DFT results

According to r²SCAN+rVV10, C₁₄H₁₄AgN₅O₃ in P2/c has a V/N of 9.8 Å3/atom. At the r²SCAN level, Y₈CSe₃S₄ in R3̄m shows a second-order elastic constant C11 of 162 GPa, a second-order elastic constant C12 of 49.1 GPa, a second-order elastic constant C13 of 62.3 GPa, a second-order elastic constant C33 of 150 GPa, a second-order elastic constant C44 of 73.5 GPa and a second-order elastic constant C14 of -22.5 GPa. At the r²SCAN+rVV10 level, barium cerium protactinium phosphide (Ba₃Ce₂PaP₆) in C2/m shows a ⟨V_Bader⟩(Ba) of 27.8 Å³, a ⟨V_Bader⟩(Ce) of 21.0 Å³, a ⟨V_Bader⟩(Pa) of 21.0 Å³ and a ⟨V_Bader⟩(P) of 33.1 Å³. According to r²SCAN, LuPb2 in I4/mmm has a N(E_F) with SOC of 0.81 per eV per atom. According to r²SCAN, CuNb2Te4 in Pm has an unscreened Drude plasma frequency ħω_p of 2.14 eV, a smallest principal value of unscreened ħω_p of 1.25 eV, a first (lowest) plasmon energy of 18.04 eV, a fraction of incident sunlight absorbed by an opaque specimen of 59 %, a daylight transmittance of a 10 nm film of 38 % and a width of the hyperbolic frequency range of 0.00 eV. At the HSE level, lithium plutonium titanium sulfide (Li₃PuTi₂S₆) in C2/m shows a theoretical minimum vertical gap between the valence and conduction bands of 1.19 eV. According to r²SCAN, intermetallic NbMo₄ in C2/m has an incompressibility of 253 GPa. According to r²SCAN, Cu₂Te₂O₅Cl₂ in P4̄ has a shear modulus G of 18.2 GPa, a tensile modulus of 44.9 GPa, a Poisson's ratio ν of 0.23, a volumetric mass density of 4.73 g/cc, a B of 25.4 GPa and a universal anisotropy index (5G_V/G_R + K_V/K_R − 6) of 1.2.